Computed values

At the ωB97X-D3(BJ) level, SiH2Cl2 + CH3SH → SiHCl2SCH3 + H2 (gas-phase protonolysis) shows a d(Si–S) of the new bond in the first product of 2.09 angstrom, a Mayer bond index for the Si-S bond formed in the first product of 1.24, a q_Si (Hirshfeld, product 1) of 0.31 e, a d(H–H) of the new bond in the second product of 0.76 angstrom and a second-product Mayer bond order for the new H-H bond of 1.00.